DFT results

r²SCAN predicts that an O atom (bonded to 2 In and 1 Ga; 3.78 Å from the defect) at interstitial H (charge -1; as H on metal; nearest metals In at 1.9 Å, In at 1.9 Å, Zn at 2.3 Å, In at 2.7 Å and Ga at 3.3 Å) in amorphous phase of In-Ga-Zn-O with 3:2:1 cation stoichiometry (remark: not checked against measurements; a learned potential made the glass; usually not the lowest form at this charge; without the cell's charged background, about 0.2 eV higher per unit of positive charge; with the core hole its sign may differ) has an initial-state O 1s core-level shift (CLS) from the mean O binding energy in the defect-free film of -0.10 eV and a defect-induced initial-state shift in the O 1s binding energy of the same atom of 0.06 eV.
r²SCAN gives an O atom (bonded to 2 Ga and 1 Zn; to 3 Ga and 1 Zn without the defect; 2.33 Å from the defect) at an O vacancy with one H 3.9 Å away (charge -1; as H on metal; the missing O was bonded to 2 Ga and 2 Zn; the metals nearest to the vacant site are Ga at 1.4 Å, Ga at 1.7 Å, Ga at 2.1 Å, Ga at 3.0 Å and Ga at 3.6 Å) in amorphous GaZnO_x (Ga/Zn = 5/1) (remark: not checked against measurements; a learned potential made the glass; metals trap two of the electrons; without the cell's charged background, about 0.2 eV higher per unit of positive charge; with the core hole its sign may differ) an initial-state O 1s core-level shift (CLS) from the mean O binding energy in the defect-free film of -0.38 eV and a defect-induced initial-state shift in the O 1s binding energy of the same atom of -0.47 eV.
r²SCAN gives an O atom (bonded to 3 Ga; 3.37 Å from the defect) at interstitial H (charge -1; as a hydroxyl; nearest metals Ga at 2.5 Å, Ga at 2.6 Å, Ga at 2.9 Å, Ga at 3.2 Å and Ga at 3.2 Å) in Ga2O3 with an amorphous structure (remark: not checked against measurements; a learned potential made the glass; it may ionize in a larger cell; metals trap two of the electrons; without the cell's charged background, about 0.2 eV higher per unit of positive charge; with the core hole its sign may differ) an initial-state O 1s core-level shift (CLS) from the mean O binding energy in the defect-free film of -0.38 eV and a defect-induced initial-state shift in the O 1s binding energy of the same atom of 0.03 eV.
r²SCAN gives an O atom (bonded to 1 In, 1 Ga and 1 Zn; 3.80 Å from the defect) at interstitial H (charge +1; as a hydroxyl; nearest metals Ga at 2.2 Å, Zn at 2.4 Å, Zn at 2.4 Å, Zn at 2.5 Å and In at 2.7 Å) in amorphous InGaZnO4 (cooled at 3 K/ps) (remark: not checked against measurements; a learned potential made the glass; without the cell's charged background, about 0.2 eV higher per unit of positive charge; with the core hole its sign may differ) an initial-state O 1s core-level shift (CLS) from the mean O binding energy in the defect-free film of 0.27 eV and a defect-induced initial-state shift in the O 1s binding energy of the same atom of 0.08 eV.
r²SCAN predicts that an O atom (bonded to 3 In and 1 Zn; 3.16 Å from the defect) at interstitial H (charge -1; as H on metal; nearest metals Ga at 1.6 Å, In at 2.0 Å, Zn at 3.0 Å, Ga at 3.1 Å and In at 3.5 Å) in amorphous In-Ga-Zn oxide (In:Ga:Zn = 2:3:1) (remark: not checked against measurements; a learned potential made the glass; usually not the lowest form at this charge; includes a lasting rearrangement of the glass; without the cell's charged background, about 0.2 eV higher per unit of positive charge; with the core hole its sign may differ) has an initial-state O 1s core-level shift (CLS) from the mean O binding energy in the defect-free film of -0.22 eV and a defect-induced initial-state shift in the O 1s binding energy of the same atom of 0.13 eV.
r²SCAN predicts that an O atom (bonded to 2 In and 2 Zn; 3.90 Å from the defect) at an O vacancy holding one H (charge -1; as H on metal; the missing O was bonded to 1 In and 2 Ga; nearest metals Ga at 1.6 Å, In at 1.7 Å, Ga at 2.1 Å, In at 3.5 Å and In at 3.6 Å) in amorphous phase of In-Ga-Zn-O with 4:1:1 cation stoichiometry (remark: not checked against measurements; a learned potential made the glass; it may ionize in a larger cell; metals trap two of the electrons, and in HSE06 such forms are almost never as stable as charge +1; without the cell's charged background, about 0.2 eV higher per unit of positive charge; with the core hole its sign may differ) has an initial-state O 1s core-level shift (CLS) from the mean O binding energy in the defect-free film of 0.11 eV and a defect-induced initial-state shift in the O 1s binding energy of the same atom of -0.02 eV.
r²SCAN predicts that an O atom (bonded to 4 In; 2.70 Å from the defect) at interstitial H (charge -1; as H on metal; nearest metals In at 1.8 Å, In at 1.9 Å, Zn at 2.2 Å, Zn at 3.5 Å and In at 3.5 Å) in amorphous InZnO_x (In/Zn = 5/1) (remark: not checked against measurements; a learned potential made the glass; usually not the lowest form at this charge; without the cell's charged background, about 0.2 eV higher per unit of positive charge; with the core hole its sign may differ) has an initial-state O 1s core-level shift (CLS) from the mean O binding energy in the defect-free film of -0.47 eV and a defect-induced initial-state shift in the O 1s binding energy of the same atom of -0.16 eV.
r²SCAN predicts that an O atom (bonded to 2 Ga and 1 Zn; 2.95 Å from the defect) at an O vacancy (charge +2; the missing O was bonded to 2 Ga and 1 Zn; nearest metals Zn at 2.6 Å, Zn at 3.0 Å, Ga at 3.1 Å, Ga at 3.2 Å and Ga at 3.6 Å) in amorphous Ga-Zn oxide (Ga:Zn = 2:1) (remark: not checked against measurements; a learned potential made the glass; without the cell's charged background, about 0.2 eV higher per unit of positive charge; with the core hole its sign may differ) has an initial-state O 1s core-level shift (CLS) from the mean O binding energy in the defect-free film of 0.28 eV and a defect-induced initial-state shift in the O 1s binding energy of the same atom of 0.25 eV.
r²SCAN gives an O atom (bonded to 1 In and 3 Zn; 3.21 Å from the defect) at interstitial H (charge -1; as a hydroxyl; nearest metals Zn at 2.7 Å, In at 2.7 Å, Zn at 2.8 Å, Zn at 3.1 Å and Zn at 3.1 Å) in amorphous InZnO_x (In/Zn = 1/2) (remark: not checked against measurements; a learned potential made the glass; it may ionize in a larger cell; metals trap two of the electrons, and in HSE06 such forms are almost never as stable as charge +1; includes a lasting rearrangement of the glass; without the cell's charged background, about 0.2 eV higher per unit of positive charge; with the core hole its sign may differ) an initial-state O 1s core-level shift (CLS) from the mean O binding energy in the defect-free film of -0.18 eV and a defect-induced initial-state shift in the O 1s binding energy of the same atom of -0.19 eV.
r²SCAN predicts that an O atom (bonded to 2 In and 2 Zn; 3.03 Å from the defect) at an O vacancy (charge +2; the missing O was bonded to 4 Zn; nearest metals Zn at 2.2 Å, Zn at 2.2 Å, Zn at 2.3 Å, Zn at 2.6 Å and In at 2.9 Å) in amorphous InZnO_x (In/Zn = 1/5) (remark: not checked against measurements; a learned potential made the glass; without the cell's charged background, about 0.2 eV higher per unit of positive charge; with the core hole its sign may differ) has an initial-state O 1s core-level shift (CLS) from the mean O binding energy in the defect-free film of 0.01 eV and a defect-induced initial-state shift in the O 1s binding energy of the same atom of 0.06 eV.
r²SCAN gives an O atom (neighbours Zn at 1.88 Å (which has 4 O), Zn at 1.89 Å (3 O), Zn at 1.95 Å (4 O), Zn at 2.09 Å (5 O); 2.82 Å from the defect) at interstitial H (charge -1; as H on metal; nearest metals Zn at 1.6 Å, Zn at 1.8 Å, Zn at 3.0 Å, Zn at 3.0 Å and Zn at 3.2 Å) in amorphous GaZnO_x (Ga/Zn = 1/5) (remark: not checked against measurements; a learned potential made the glass; usually not the lowest form at this charge; without the cell's charged background, about 0.2 eV higher per unit of positive charge; with the core hole its sign may differ) an initial-state O 1s core-level shift (CLS) from the mean O binding energy in the defect-free film of -0.34 eV and a defect-induced initial-state shift in the O 1s binding energy of the same atom of -0.50 eV.
r²SCAN predicts that an O atom (bonded to 2 Ga and 1 Zn; 2.59 Å from the defect) at an O vacancy (charge 0; the missing O was bonded to 3 Ga and 1 Zn; nearest metals Ga at 1.4 Å, Ga at 1.8 Å, Ga at 2.4 Å, Zn at 2.5 Å and Ga at 3.7 Å) in amorphous phase of In-Ga-Zn-O with 1:4:1 cation stoichiometry (remark: not checked against measurements; a learned potential made the glass; with the core hole its sign may differ) has an initial-state O 1s core-level shift (CLS) from the mean O binding energy in the defect-free film of 0.15 eV and a defect-induced initial-state shift in the O 1s binding energy of the same atom of 0.24 eV.
r²SCAN predicts that an O atom (neighbours Ga at 1.98 Å (which has 5 O), In at 2.11 Å (6 O), In at 2.16 Å (6 O), In at 2.19 Å (6 O)) in amorphous InGaO_x (In/Ga = 2/1) (undefected host, quenched structure no. 5) (remark: not checked against measurements; a learned potential made the glass) has an initial-state O 1s core-level shift (CLS) from the mean O binding energy in the defect-free film of 0.07 eV.
r²SCAN predicts that an O atom (bonded to 2 Ga and 2 Zn; to 2 Ga and 1 Zn without the defect; 3.11 Å from the defect) at interstitial H (charge -1; as a hydroxyl; nearest metals Zn at 2.2 Å, Zn at 2.4 Å, Ga at 2.5 Å, Ga at 3.0 Å and Ga at 3.0 Å) in amorphous GaZnO_x (Ga/Zn = 1/1) (remark: not checked against measurements; a learned potential made the glass; metals trap two of the electrons; includes a lasting rearrangement of the glass; without the cell's charged background, about 0.2 eV higher per unit of positive charge; with the core hole its sign may differ) has an initial-state O 1s core-level shift (CLS) from the mean O binding energy in the defect-free film of 0.85 eV and a defect-induced initial-state shift in the O 1s binding energy of the same atom of 0.77 eV.
r²SCAN gives an O atom (bonded to 1 In and 3 Zn; 3.10 Å from the defect) at interstitial H (charge -1; as a hydroxyl; nearest metals In at 2.6 Å, In at 2.6 Å, Zn at 2.8 Å, In at 2.9 Å and Zn at 3.1 Å) in amorphous phase of In-Ga-Zn-O with 2:1:2 cation stoichiometry (remark: not checked against measurements; a learned potential made the glass; it may ionize in a larger cell; metals trap two of the electrons, and in HSE06 such forms are almost never as stable as charge +1; without the cell's charged background, about 0.2 eV higher per unit of positive charge; with the core hole its sign may differ) an initial-state O 1s core-level shift (CLS) from the mean O binding energy in the defect-free film of -0.25 eV and a defect-induced initial-state shift in the O 1s binding energy of the same atom of 0.03 eV.
r²SCAN predicts that an O atom (bonded to 3 Ga; 3.50 Å from the defect) at interstitial H (charge -1; as a hydroxyl; nearest metals Ga at 2.5 Å, Ga at 2.6 Å, In at 2.8 Å, In at 3.0 Å and In at 3.1 Å) in amorphous InGaO_x (In/Ga = 1/2) (remark: not checked against measurements; a learned potential made the glass; metals trap two of the electrons, and in HSE06 such forms are almost never as stable as charge +1; includes a lasting rearrangement of the glass; without the cell's charged background, about 0.2 eV higher per unit of positive charge; with the core hole its sign may differ) has an initial-state O 1s core-level shift (CLS) from the mean O binding energy in the defect-free film of 0.57 eV and a defect-induced initial-state shift in the O 1s binding energy of the same atom of -0.22 eV.